Calculations on Re-doped In2O3 (Ia-3, 9.5×10²⁰ cm⁻³, 3.12% of In sites substituted) (ordered array of neutral impurities, 6 nearest-neighbor O, pure host's r2SCAN lattice, local symmetry -3, spin-orbit coupling neglected) with HSE06 on r2SCAN geometries (remark: this method missed its lab check) yield a Fermi level above the valence band edge of 3.767 eV, a rise of the absorption edge of 1.181 eV, an optical effective mass of the electrons of 0.383 m_e and a unscreened plasma energy of 1.85 eV.

Calculations on Sn-substituted InN (P63mc, In-site dopant fraction 6.25%, dopant concentration 2.0×10²¹ cm⁻³) (non-SOC calculation, ordered array of neutral impurities, host at its undoped r2SCAN lattice constants) with TASK on r2SCAN geometries (remark: the same calculation in HSE06 missed its lab check) yield a Fermi level above the valence band edge of 2.474 eV, a rise of the absorption edge of 2.163 eV, an optical effective mass of the electrons of 0.525 m_e and a unscreened plasma energy of 2.29 eV.

With TASK on r2SCAN geometries, we obtain for germanium-doped AlP (F-43m) with a dopant concentration of 3.8×10²⁰ atoms/cm³ (1.56% of the aluminum replaced) (non-SOC calculation, ordered array of neutral impurities, host at its undoped r2SCAN lattice constants) (remark: the same calculation in HSE06 missed its lab check; dopant states pin the Fermi level, so the carrier count is an estimate) a Fermi level above the valence band edge of 2.573 eV.

With LAK on r2SCAN geometries, we obtain for tellurium-doped BP (F-43m) with a dopant concentration of 6.7×10²⁰ atoms/cm³ (1.56% of the phosphorus replaced) (non-SOC calculation, ordered array of neutral impurities, host at its undoped r2SCAN lattice constants) (remark: the same calculation in HSE06 missed its lab check) a Fermi level above the valence band edge of 1.913 eV, an optical effective mass of the electrons of 0.379 m_e and a unscreened plasma energy of 1.56 eV.

With LAK on r2SCAN geometries, we obtain for Si3Ge (P-4m2) with Bi on 1.56% of the Ge sites (1.9×10²⁰ cm⁻³) (ordered alloy, periodic array of neutral dopants, at the undoped r2SCAN lattice, no spin-orbit coupling) (remark: the same calculation in HSE06 missed its lab check; the sampled k-points may miss some valleys) a Fermi level above the valence band edge of 1.065 eV, an optical effective mass of the electrons of 0.454 m_e and a unscreened plasma energy of 0.756 eV.

Calculations on tin-doped c-BN (F-43m) (Sn on 3.12% of B sites, 2.7×10²¹ Sn atoms per cm³) (non-SOC calculation, ordered array of neutral impurities, host at its undoped r2SCAN lattice constants) with TASK on r2SCAN geometries (remark: the same calculation in HSE06 missed its lab check) yield a Fermi level above the valence band edge of 5.934 eV, an optical effective mass of the electrons of 0.465 m_e and a unscreened plasma energy of 2.81 eV.

Calculations on wurtzite CdSe (P63mc) with In on 2.78% of the Cd sites (4.9×10²⁰ cm⁻³) (periodic array of neutral dopants, at the undoped r2SCAN+rVV10 lattice, no spin-orbit coupling) with HSE06 on r2SCAN geometries (remark: this method missed its lab check) yield a Fermi level above the valence band edge of 2.524 eV, a rise of the absorption edge of 1.124 eV, an optical effective mass of the electrons of 0.327 m_e and a unscreened plasma energy of 1.44 eV.

With LAK on r2SCAN geometries, we obtain for InGaZnO4 (R3m) with Si on 4% of the Zn sites (4.9×10²⁰ cm⁻³) (crystal with Ga and Zn in separate layers, periodic array of neutral dopants, at the undoped r2SCAN lattice, site symmetry m, no spin-orbit coupling) (remark: the same calculation in HSE06 missed its lab check) a Fermi level above the valence band edge of 3.047 eV, a rise of the absorption edge of 1.079 eV, an optical effective mass of the electrons of 0.421 m_e and a unscreened plasma energy of 1.79 eV.

Calculations on R3m InGaZnO4 with Y substituted for 6.25% of the Zn atoms (7.7×10²⁰ cm⁻³) (non-SOC calculation, crystal with distinct Ga and Zn layers, ordered array of charge-neutral dopants, undoped lattice constants from r2SCAN) with r²SCAN (remark: the same calculation in HSE06 missed its lab check) yield a Fermi level above the valence band edge of 2.813 eV, a rise of the absorption edge of 1.072 eV, an optical effective mass of the electrons of 0.394 m_e and a unscreened plasma energy of 1.64 eV.

With LAK on r2SCAN geometries, we obtain for selenium-doped InSb (F-43m) with a dopant concentration of 4.5×10²⁰ atoms/cm³ (3.12% of the antimony replaced) (periodic doping, neutral charge state, lattice vectors held at pristine r2SCAN+rVV10 values, SOC off) (remark: the same calculation in HSE06 missed its lab check; the Fermi level is uncertain; the sampled k-points may miss some valleys) a Fermi level above the valence band edge of 1.191 eV and a rise of the absorption edge of 0.921 eV.

Calculations on crystalline Si3Ge (P-4m2) with 3.8×10²⁰ cm⁻³ of Te impurities at 3.12% Ge-site occupancy (ordered alloy, periodically repeated neutral dopants, lattice constants fixed at the undoped r2SCAN values, no SOC) with HSE06 on r2SCAN geometries (remark: this method missed its lab check; the sampled k-points may miss some valleys) yield a Fermi level above the valence band edge of 1.158 eV.

Calculations on 1.4×10²¹ cm⁻³ Si-doped InAlP2 (P-4m2 host, In-site dopant fraction 12.5%) (ordered alloy, periodically repeated neutral dopants, lattice constants fixed at the undoped r2SCAN values, no SOC) with TASK on r2SCAN geometries (remark: the same calculation in HSE06 missed its lab check; the band is ill-defined at some k-points; the Fermi level is uncertain; the sampled k-points may miss some valleys) yield a Fermi level above the valence band edge of 2.726 eV.

Calculations on selenium-doped AlP (F-43m) with a dopant concentration of 7.6×10²⁰ atoms/cm³ (3.12% of the phosphorus replaced) (non-SOC calculation, ordered array of neutral impurities, host at its undoped r2SCAN lattice constants) with HSE06 on r2SCAN geometries (remark: this method missed its lab check) yield a Fermi level above the valence band edge of 2.617 eV, an optical effective mass of the electrons of 0.398 m_e and a unscreened plasma energy of 1.62 eV.

With r²SCAN, we obtain for β-Ga2O3 (C2/m) with substitutional Re_Ga at a concentration of 1.6×10²¹ cm⁻³ (4.17% of Ga sites) (charge-neutral periodic doping, site bonded to 6 oxygen atoms, cell fixed to the undoped r2SCAN lattice, dopant site symmetry m, no spin-orbit interaction) (remark: the same calculation in HSE06 missed its lab check; dopant states pin the Fermi level, so the carrier count is an estimate) a Fermi level above the valence band edge of 3.683 eV and a rise of the absorption edge of 0.715 eV.

With TASK on r2SCAN geometries, we obtain for iodine-doped cubic ZnS (space group F-43m), 3.12% S-site substitution, 8.0×10²⁰ cm⁻³ (non-SOC calculation, ordered array of neutral impurities, host at its undoped r2SCAN lattice constants) (remark: the same calculation in HSE06 missed its lab check; the sampled k-points may miss some valleys) a Fermi level above the valence band edge of 4.529 eV and a rise of the absorption edge of 0.833 eV.